Ca4Te3S (No. 13)
functional: HSE06
electronic dielectric constant: 5.48
refractive index: 2.34
birefringence: 0.005
below-gap reflectance: 0.161
electronic polarizability: 33.9 Å³ per formula unit

Rb2PtSe2 (Immm), at 300 K
functional: r2SCAN+rVV10
intragranular κ_lat along the a axis (grain size 100 nm): 3.8 W m-1 K-1
grain-interior phonon thermal conductivity parallel to b at 100 nm grain size: 0.97 W m-1 K-1
intragrain lattice thermal conductivity along c for a grain size of 100 nm: 1.1 W m-1 K-1

Ga5MgO8 (No. 216)
functional: r2SCAN
remark: has imaginary modes; may be too low, without LO-TO splitting
highest lattice vibrational frequency: 675 1/cm

alpha-MoO3 (Pnma)
functional: r2SCAN+rVV10
mean phonon frequency ⟨ω⟩ for Mo atoms: 276 1/cm
mean phonon frequency ⟨ω⟩ for O atoms: 459 1/cm